Calculated properties

At the PBE0-D3(BJ) level, gaseous SnF4(OMe2) shows a μ of 6.20 D, a HOMO level of -9.66 eV, a computed HOMO/LUMO gap, ΔE$_{H}$-L of 7.38 eV, a zero-point vibrational energy of 238.6 kJ/mol, a standard molar entropy S°_m(298 K) of 441 J/(mol K) and a strongest IR band position (harmonic) of 649 cm⁻¹.
According to PBEsol, Nd-doped anatase TiO$_{2}$ with 1 Nd on the Ti sublattice and 1 H at interstitial sites per 8 f.u. (most stable of the configurations tested, unstressed, P1 space group, axes in the ideal anatase setting with a ≤ b) (remark: not checked against measurements) has a unit-cell dimension a of 3.750 Å, a unit-cell edge length b of 3.755 Å, a lattice parameter c of 10.362 Å, a cell volume divided by the number of formula units of 36.46 Å3 and a maximum absolute deviation of the lattice angles α, β, γ from 90° of 1.7 degrees.
According to HSE06, interstitial W in Si2ON2 (space group Cmc21) has a shortest W–N separation, defect charge -3 of 2.24 Å and a shortest W–N separation, defect charge -4 of 2.34 Å.
According to r²SCAN+rVV10, TiO$_{2}$ (anatase, 12 f.u.) with 2 of the Ti sites occupied by Er and 1 of the O sites vacant (most stable of the configurations tested, unstressed, P1 space group, axes in the ideal anatase setting with a ≤ b) (remark: this method missed its lab check; the cell is polar, so this may be a frozen ferroelectric's response) has a frequency of the soft mode polarized along a of 101 cm⁻¹, a soft-mode frequency along the b axis of 132 cm⁻¹, a frequency of the soft mode polarized along c of 367 cm⁻¹, an a-axis soft-mode contribution normalized to the a-axis ionic dielectric constant of 0.11, a soft-mode share of the b-axis lattice permittivity of 0.12 and a fraction of the c-axis ionic permittivity due to the soft mode of 0.24.
At the optB88-vdW//rev-vdW-DF2 level, the elementary step *ScI$_{3}$ → *ScI$_{2}$ + *I over Sc/Si-terminated ScSi(010) (lattice parameters ordered c < a < b) (remark: this method puts whole depositions too far uphill; the program warned about an electronic state) shows a surface reaction energy ΔE, each adsorbate in its own cell of 0.43 eV.
According to r²SCAN+rVV10, the band of the antisymmetric Si-H stretch of SiH3 bonded to Ge (2 modes per cell) at the reacting site after the step SiH4(g) → SiH3* + H* (at neighbouring atoms of two dimers in one row (bare Ge and bare Ge)) on clean Si(001)-2×1 (2.4 nm² cell) (remark: not checked against measurements; this method's intensities are noisy on Si and Ge, and weak ones by twofold or more; the product may have lower forms) has an IR intensity per cell with the field normal to the surface of 8.0 km/mol.
At the ωB97X-D3(BJ) level, the gas-phase abstraction GeCl2 + H → GeCl + HCl shows a S(products) − S(reactants) at 298 K and 1 bar of 22.8 J/(mol K) and a zero-point energy correction to the reaction enthalpy of 14.5 kJ/mol.
According to r²SCAN+rVV10, an O vacancy near the interface of SiO2 on relaxed Si0.25Ge0.75(001) (0.1 Å into the Si0.25Ge0.75 from interface 1, total charge 0, reaction: Si-Si + H2 → Si-H + H-Si) (remark: one path at one site in one model; the reactants have a lower arrangement; not checked against measurements) has a ΔE‡ (forward) of 1.50 eV and a ΔE$_{rxn}$ of -0.16 eV.
According to LDA, Mg-Ta co-doped wurtzite AlN with 25% Mg and 12.5% Ta on the cation sites ((0001) thin film, in-plane biaxial strain 0%, one Al$_{30}$Mg$_{12}$Ta$_{6}$N$_{48}$ quasirandom supercell, homogeneous ferroelectric switching along the path through the planar h-BN-like configuration) (remark: not checked against measurements) has a polarization reversal barrier of 189.9 meV per formula unit, an energy of the switched state relative to the initial state, with the dopant sites unchanged of -0.6 meV per formula unit and a spontaneous polarization P$_{s}$ (half the switched charge along c) of 122.1 μC/cm².
According to r²SCAN+rVV10, one Ru atom on free-standing monolayer 1T-PtSe2 with one Pt vacancy (where it lands from above, in a periodic sheet of 47 atoms) has an absolute HOMO level on the vacuum scale, atom side of -4.83 eV and a bottom empty electronic level, measured from the vacuum level on the side where the atom sits of -4.56 eV.
At the r²SCAN + spin-orbit coupling + Boltzmann transport with a constant mean free path level, BaNiO3-type BaSe$_{3}$Ti (geometry optimized at the r²SCAN level) (remark: the same calculation in r2SCAN missed its lab check; without dispersion, so weakly bound layers or chains may lie too far apart; so anisotropic that a polycrystal's value can lie far from the mean) shows an ordinary low-field Hall coefficient R$_{H}$ for B ∥ a at 295 K (negative for electrons) of -62.9 ×10⁻¹⁰ m³/C, an ordinary Hall resistivity per unit field ρ$_{H}$/B at 295 K for weak B along c (negative for electron-like conduction) of 201 ×10⁻¹⁰ m³/C and a direction-averaged ordinary low-field Hall coefficient R$_{H}$ at 295 K (negative for electrons) of 24.9 ×10⁻¹⁰ m³/C.
According to PBEsol ΔSCF on r²SCAN+rVV10 geometries, a Cl atom (bonded to Hf; accepting an H bond from O; one of 4 alike) of intact adsorbed HfCl4 on hydroxylated MgO(111) surface with 13.1 bridging OH groups per nm² (coverage 1.09 × 10¹⁴ cm⁻²) (remark: not checked against measurements) has a ΔBE(Cl 2p3/2) vs. Cl bonded to Hf in HfCl$_{4}$(g) of -5.36 eV.
According to HISS, a threefold-coordinated Si defect (bonded to three Si) to which F is added, near the interface of Si$_{2}$N$_{2}$O on (001)-oriented Si (z = 1.0 Å into Si, with z = 0 at interface 2) (remark: one site in one model; shallow levels aren't counted; a lower structure may be missing) has a stable charge q for E$_{V}$ ≤ E$_{F}$ ≤ E$_{C}$ of Si of 0.00 e.
According to HSE06, N on O's site next to interstitial H in monoclinic ZrO2 (space group P21/c) (charge +1, spin 1/2, on the O site with 3 Zr at a mean 2.09 Å, about C1 symmetry, nucleus: N with 1 H at 1.03 Å and 3 Zr at 2.21 to 2.37 Å, part of the defect and with the most spin) (remark: this charge is never the stable one) has a ¹⁴N A-tensor eigenvalue of smallest magnitude of -13.6 MHz, a nitrogen-14 hyperfine interaction tensor eigenvalue with the middle absolute value of -14.6 MHz, a largest-magnitude principal value of the ¹⁴N hyperfine tensor of 100 MHz and a core spin-polarisation contribution to the ¹⁴N Fermi contact term of -38.0 MHz.
At the r²SCAN level, an O atom (bonded to 3 Ga; to 4 Ga without the defect; 3.91 Å from the defect) at an O vacancy holding one H (charge -1; as H on metal; the missing O was bonded to 4 Ga; nearest metals Ga at 1.2 Å, Ga at 1.5 Å, Ga at 3.2 Å, Ga at 3.4 Å and Ga at 3.4 Å) in Ga$_{2}$O$_{3}$ (amorphous) (remark: such values missed their lab check; a learned potential made the glass; metals trap two of the electrons, and in HSE06 such forms are almost never as stable as charge +1) shows a ¹⁷O quadrupolar coupling constant C_Q of 4.23 MHz and a quadrupole asymmetry parameter η of 0.12.
At the r²SCAN level, N trapped at a vacancy of Os in OsAl (space group Pm-3m) (N next to 2 Al and 3 Os) (remark: not checked against measurements) shows an interstitial N–vacancy binding energy without zero-point correction (positive = attractive) of 0.67 eV and a vacancy trapping energy of interstitial nitrogen with zero-point correction (positive when trapping is favorable) of 0.67 eV.